Calculated properties

InP (F-43m) with O on 6.25% of the P sites (1.2×10²¹ cm⁻³), periodic array of neutral dopants, at the undoped r2SCAN+rVV10 lattice, no spin-orbit coupling by LAK on r²SCAN geometries (remark: not checked against measurements; its carriers are neither clearly free nor bound) → calculated in-gap impurity band centroid above the valence band edge 1.39 eV, calculated E_bottom(in-gap impurity band) − EV 0.62 eV, calculated top of the impurity band in the band gap, measured from the valence band maximum 1.52 eV, in-gap impurity band (IB) occupancy 50 %, O-projected weight of the in-gap impurity band 7 %, contribution of the atoms neighboring O to the in-gap impurity band 41 %
Sb-doped ZnO (P63mc, 2.78% of Zn sites substituted, 1.2×10²¹ cm⁻³), periodically repeated neutral impurity with 3m point symmetry, at the pure host's r2SCAN lattice constants, SOC not included by LAK on r²SCAN geometries (remark: not checked against measurements; another form is close in energy, and other methods may prefer it) → calculated in-gap impurity band centroid above the valence band edge 0.35 eV, calculated E_bottom(in-gap impurity band) − EV 0.16 eV, calculated top of the impurity band in the band gap, measured from the valence band maximum 0.40 eV, in-gap impurity band (IB) occupancy 100 %, Sb-projected weight of the in-gap impurity band 20 %, contribution of the atoms neighboring Sb to the in-gap impurity band 50 %
InGaZnO4 in the R3m structure with 25% Sb occupancy of the Zn positions (dopant density 3.1×10²¹ cm⁻³), Ga and Zn on separate crystal planes, periodically arranged neutral dopants, cell fixed to the undoped r2SCAN one, site point group m, spin-orbit interaction omitted by TASK on r²SCAN geometries (remark: not checked against measurements; its carriers are neither clearly free nor bound; the valence band edge is ill-defined) → calculated in-gap impurity band centroid above the valence band edge 1.31 eV, calculated E_bottom(in-gap impurity band) − EV 0.62 eV, calculated top of the impurity band in the band gap, measured from the valence band maximum 1.58 eV, in-gap impurity band (IB) occupancy 100 %, Sb-projected weight of the in-gap impurity band 31 %, contribution of the atoms neighboring Sb to the in-gap impurity band 52 %
crystalline germanium (Fd-3m) doped to 1.4×10²¹ cm⁻³ with substitutional nitrogen (3.12 atomic percent), periodically repeated neutral dopants, lattice constants fixed at the undoped r2SCAN values, no SOC, L-point conduction band edge by TASK on r²SCAN geometries (remark: not checked against measurements) → calculated in-gap impurity band centroid above the valence band edge 0.55 eV, calculated E_bottom(in-gap impurity band) − EV -0.13 eV, calculated top of the impurity band in the band gap, measured from the valence band maximum 0.84 eV, in-gap impurity band (IB) occupancy 50 %, N-projected weight of the in-gap impurity band 11 %, contribution of the atoms neighboring N to the in-gap impurity band 31 %
ZnO (P63mc) with Sn on 2.78% of the Zn sites (1.2×10²¹ cm⁻³), periodic array of neutral dopants, at the undoped r2SCAN lattice, no spin-orbit coupling by HSE06 on r²SCAN geometries (remark: not checked against measurements) → calculated in-gap impurity band centroid above the valence band edge 2.29 eV, calculated E_bottom(in-gap impurity band) − EV 1.73 eV, calculated top of the impurity band in the band gap, measured from the valence band maximum 2.40 eV, in-gap impurity band (IB) occupancy 100 %, Sn-projected weight of the in-gap impurity band 27 %, contribution of the atoms neighboring Sn to the in-gap impurity band 44 %
4H-SiC (P63mc) doped with 7.6×10²⁰ cm⁻³ Ge (1.56% of the C sublattice), neutral dopant in a periodic supercell, quasi-cubic site with 4 Si neighbors, undoped r2SCAN lattice parameters, 3m site symmetry, without SOC by LAK on r²SCAN geometries (remark: not checked against measurements; another form is close in energy, and other methods may prefer it; the valence band edge is ill-defined) → calculated in-gap impurity band centroid above the valence band edge 0.27 eV, calculated E_bottom(in-gap impurity band) − EV 0.01 eV, calculated top of the impurity band in the band gap, measured from the valence band maximum 0.45 eV, in-gap impurity band (IB) occupancy 100 %, Ge-projected weight of the in-gap impurity band 24 %, contribution of the atoms neighboring Ge to the in-gap impurity band 17 %
Te-doped GaN (P63mc, 2.78% of N sites substituted, 1.2×10²¹ cm⁻³), periodic neutral impurities, r2SCAN lattice of the undoped host, spin-orbit coupling neglected by r²SCAN (remark: not checked against measurements; the valence band edge is ill-defined) → calculated in-gap impurity band centroid above the valence band edge 0.08 eV, calculated E_bottom(in-gap impurity band) − EV -0.05 eV, calculated top of the impurity band in the band gap, measured from the valence band maximum 0.28 eV, in-gap impurity band (IB) occupancy 100 %, Te-projected weight of the in-gap impurity band 25 %, contribution of the atoms neighboring Te to the in-gap impurity band 9 %
C2/m β-Ga2O3 with 4.17% B-for-Ga substitution (1.6×10²¹ dopants per cm³), neutral dopant in a periodic supercell, site coordinated by 4 O, undoped r2SCAN lattice parameters, Cs site symmetry, without SOC by TASK on r²SCAN geometries (remark: not checked against measurements; another form is close in energy, and other methods may prefer it) → calculated in-gap impurity band centroid above the valence band edge 0.16 eV, calculated E_bottom(in-gap impurity band) − EV 0.08 eV, calculated top of the impurity band in the band gap, measured from the valence band maximum 0.18 eV, in-gap impurity band (IB) occupancy 100 %, B-projected weight of the in-gap impurity band 0.0 %, contribution of the atoms neighboring B to the in-gap impurity band 59 %
In2O3 (Ia-3) with Ta on 6.25% of the In sites (1.9×10²¹ cm⁻³), periodic array of neutral dopants, site beside 6 O, at the undoped r2SCAN lattice, site symmetry 2, no spin-orbit coupling by r²SCAN (remark: not checked against measurements; another form is close in energy, and other methods may prefer it; its carriers just fill a band of the ordered array, and might be free in a random alloy) → calculated in-gap impurity band centroid above the valence band edge 0.06 eV, calculated E_bottom(in-gap impurity band) − EV -0.04 eV, calculated top of the impurity band in the band gap, measured from the valence band maximum 0.15 eV, in-gap impurity band (IB) occupancy 100 %, Ta-projected weight of the in-gap impurity band 0.0 %, contribution of the atoms neighboring Ta to the in-gap impurity band 5 %
4H-SiC (P63mc) doped with 3.8×10²⁰ cm⁻³ Te (0.781% of the Si sublattice), ordered array of neutral impurities on hexagonal (h) sites, 4 nearest-neighbor C, pure host's r2SCAN lattice, local symmetry 3m, spin-orbit coupling neglected by TASK on r²SCAN geometries (remark: not checked against measurements; another form is close in energy, and other methods may prefer it) → calculated in-gap impurity band centroid above the valence band edge 1.99 eV, calculated E_bottom(in-gap impurity band) − EV 1.74 eV, calculated top of the impurity band in the band gap, measured from the valence band maximum 2.12 eV, in-gap impurity band (IB) occupancy 100 %, Te-projected weight of the in-gap impurity band 33 %, contribution of the atoms neighboring Te to the in-gap impurity band 33 %
Sb-doped InGaZnO4 (R3m, 4% of Ga sites, 4.9×10²⁰ cm⁻³), Ga/Zn layer-ordered crystal, periodic neutral dopants, pristine r2SCAN cell, no SOC by r²SCAN (remark: not checked against measurements) → calculated in-gap impurity band centroid above the valence band edge 1.58 eV, calculated E_bottom(in-gap impurity band) − EV 1.30 eV, calculated top of the impurity band in the band gap, measured from the valence band maximum 1.65 eV, in-gap impurity band (IB) occupancy 100 %, Sb-projected weight of the in-gap impurity band 28 %, contribution of the atoms neighboring Sb to the in-gap impurity band 43 %
O-substituted GaAs (F-43m, 1.56% O occupancy on the As site, 3.4×10²⁰ cm⁻³), periodic neutral impurities, r2SCAN lattice of the undoped host, spin-orbit coupling neglected by LAK on r²SCAN geometries (remark: not checked against measurements) → calculated in-gap impurity band centroid above the valence band edge 1.02 eV, calculated E_bottom(in-gap impurity band) − EV 0.47 eV, calculated top of the impurity band in the band gap, measured from the valence band maximum 1.16 eV, in-gap impurity band (IB) occupancy 50 %, O-projected weight of the in-gap impurity band 7 %, contribution of the atoms neighboring O to the in-gap impurity band 36 %
GaAs (F-43m) with O on 6.25% of the As sites (1.4×10²¹ cm⁻³), periodic array of neutral dopants, at the undoped r2SCAN lattice, no spin-orbit coupling by r²SCAN (remark: not checked against measurements; its carriers are neither clearly free nor bound) → calculated in-gap impurity band centroid above the valence band edge 0.94 eV, calculated E_bottom(in-gap impurity band) − EV 0.00 eV, calculated top of the impurity band in the band gap, measured from the valence band maximum 1.17 eV, in-gap impurity band (IB) occupancy 50 %, O-projected weight of the in-gap impurity band 8 %, contribution of the atoms neighboring O to the in-gap impurity band 35 %
2H-MoTe2 (P63/mmc) with P on 6.25% of the Te sites (1.6×10²¹ cm⁻³), bulk layered crystal, periodic array of neutral dopants, at the undoped r2SCAN+rVV10 lattice, no spin-orbit coupling by TASK on r²SCAN+rVV10 geometries (remark: not checked against measurements; its carriers are neither clearly free nor bound; the valence band edge is ill-defined) → calculated in-gap impurity band centroid above the valence band edge 0.15 eV, calculated E_bottom(in-gap impurity band) − EV -0.22 eV, calculated top of the impurity band in the band gap, measured from the valence band maximum 0.65 eV, in-gap impurity band (IB) occupancy 50 %, P-projected weight of the in-gap impurity band 14 %, contribution of the atoms neighboring P to the in-gap impurity band 48 %
C2/m β-Ga2O3 with 8.33% La-for-Ga substitution (3.2×10²¹ dopants per cm³), periodic supercell, dopant charge state q = 0, site next to 6 O, undoped r2SCAN cell parameters, SOC not included by TASK on r²SCAN geometries (remark: not checked against measurements) → calculated in-gap impurity band centroid above the valence band edge 0.16 eV, calculated E_bottom(in-gap impurity band) − EV 0.11 eV, calculated top of the impurity band in the band gap, measured from the valence band maximum 0.23 eV, in-gap impurity band (IB) occupancy 100 %, La-projected weight of the in-gap impurity band 7 %, contribution of the atoms neighboring La to the in-gap impurity band 54 %
4H-SiC (P63mc) with a substitutional Te concentration of 3.0×10²¹/cm³ (6.25% of Si lattice sites), neutral dopant in a periodic supercell, quasi-cubic site with 4 C neighbors, undoped r2SCAN lattice parameters, Cs site symmetry, without SOC by TASK on r²SCAN geometries (remark: not checked against measurements; its carriers are neither clearly free nor bound) → calculated in-gap impurity band centroid above the valence band edge 2.26 eV, calculated E_bottom(in-gap impurity band) − EV 1.26 eV, calculated top of the impurity band in the band gap, measured from the valence band maximum 2.83 eV, in-gap impurity band (IB) occupancy 93 %, Te-projected weight of the in-gap impurity band 35 %, contribution of the atoms neighboring Te to the in-gap impurity band 35 %
ZnO:Sn (P6_3mc, N_Sn = 8.8×10²⁰ cm⁻³, substitutional on 2.08% of the Zn sublattice), periodic neutral impurities, r2SCAN lattice of the undoped host, spin-orbit coupling neglected by HSE06 on r²SCAN geometries (remark: not checked against measurements) → calculated in-gap impurity band centroid above the valence band edge 2.38 eV, calculated E_bottom(in-gap impurity band) − EV 1.90 eV, calculated top of the impurity band in the band gap, measured from the valence band maximum 2.47 eV, in-gap impurity band (IB) occupancy 100 %, Sn-projected weight of the in-gap impurity band 25 %, contribution of the atoms neighboring Sn to the in-gap impurity band 41 %
InGaZnO4 in the R3m structure with 25% Sn occupancy of the Zn positions (dopant density 3.1×10²¹ cm⁻³), Ga/Zn layer-ordered crystal, periodic neutral dopants, pristine r2SCAN cell, no SOC by r²SCAN (remark: not checked against measurements) → calculated in-gap impurity band centroid above the valence band edge 2.66 eV, calculated E_bottom(in-gap impurity band) − EV 1.42 eV, calculated top of the impurity band in the band gap, measured from the valence band maximum 3.02 eV, in-gap impurity band (IB) occupancy 100 %, Sn-projected weight of the in-gap impurity band 27 %, contribution of the atoms neighboring Sn to the in-gap impurity band 44 %
4H-SiC (P63mc) with Te on 2.08% of the Si sites (1.0×10²¹ cm⁻³), periodic array of neutral dopants, site beside 4 C (hexagonal), at the undoped r2SCAN lattice, site symmetry 3m, no spin-orbit coupling by HSE06 on r²SCAN geometries (remark: not checked against measurements; another form is close in energy, and other methods may prefer it) → calculated in-gap impurity band centroid above the valence band edge 2.05 eV, calculated E_bottom(in-gap impurity band) − EV 1.76 eV, calculated top of the impurity band in the band gap, measured from the valence band maximum 2.14 eV, in-gap impurity band (IB) occupancy 100 %, Te-projected weight of the in-gap impurity band 33 %, contribution of the atoms neighboring Te to the in-gap impurity band 34 %
Ge (Fd-3m) with N on 1.85% of the Ge sites (8.1×10²⁰ cm⁻³), periodic array of neutral dopants, at the undoped r2SCAN lattice, no spin-orbit coupling, conduction band edge taken at L by HSE06 on r²SCAN geometries (remark: not checked against measurements; its carriers are neither clearly free nor bound) → calculated in-gap impurity band centroid above the valence band edge 0.32 eV, calculated E_bottom(in-gap impurity band) − EV -0.11 eV, calculated top of the impurity band in the band gap, measured from the valence band maximum 0.77 eV, in-gap impurity band (IB) occupancy 51 %, N-projected weight of the in-gap impurity band 10 %, contribution of the atoms neighboring N to the in-gap impurity band 31 %
C-substituted GaAs (F-43m, 3.7% C occupancy on the Ga site, 8.1×10²⁰ cm⁻³), periodic neutral impurities, r2SCAN lattice of the undoped host, spin-orbit coupling neglected by r²SCAN (remark: not checked against measurements) → calculated in-gap impurity band centroid above the valence band edge 0.82 eV, calculated E_bottom(in-gap impurity band) − EV 0.00 eV, calculated top of the impurity band in the band gap, measured from the valence band maximum 1.24 eV, in-gap impurity band (IB) occupancy 50 %, C-projected weight of the in-gap impurity band 19 %, contribution of the atoms neighboring C to the in-gap impurity band 32 %
InGaZnO4 in the R3m structure with 25% Sb occupancy of the Ga positions (dopant density 3.1×10²¹ cm⁻³), Ga/Zn layer-ordered crystal, periodic neutral dopants, pristine r2SCAN cell, no SOC by LAK on r²SCAN geometries (remark: not checked against measurements) → calculated in-gap impurity band centroid above the valence band edge 1.65 eV, calculated E_bottom(in-gap impurity band) − EV 0.68 eV, calculated top of the impurity band in the band gap, measured from the valence band maximum 1.93 eV, in-gap impurity band (IB) occupancy 100 %, Sb-projected weight of the in-gap impurity band 32 %, contribution of the atoms neighboring Sb to the in-gap impurity band 52 %
InGaZnO4 in the R3m structure with 11.1% Sb occupancy of the Zn positions (dopant density 1.4×10²¹ cm⁻³), Ga/Zn layer-ordered crystal, periodic neutral dopants, pristine r2SCAN cell, no SOC by TASK on r²SCAN geometries (remark: not checked against measurements) → calculated in-gap impurity band centroid above the valence band edge 1.45 eV, calculated E_bottom(in-gap impurity band) − EV 1.19 eV, calculated top of the impurity band in the band gap, measured from the valence band maximum 1.52 eV, in-gap impurity band (IB) occupancy 100 %, Sb-projected weight of the in-gap impurity band 30 %, contribution of the atoms neighboring Sb to the in-gap impurity band 51 %
4H-SiC (P63mc) with Sn on 0.781% of the C sites (3.8×10²⁰ cm⁻³), periodic array of neutral dopants, site beside 4 Si (hexagonal), at the undoped r2SCAN lattice, site symmetry 3m, no spin-orbit coupling by TASK on r²SCAN geometries (remark: not checked against measurements; another form is close in energy, and other methods may prefer it) → calculated in-gap impurity band centroid above the valence band edge 0.79 eV, calculated E_bottom(in-gap impurity band) − EV 0.58 eV, calculated top of the impurity band in the band gap, measured from the valence band maximum 1.12 eV, in-gap impurity band (IB) occupancy 100 %, Sn-projected weight of the in-gap impurity band 33 %, contribution of the atoms neighboring Sn to the in-gap impurity band 19 %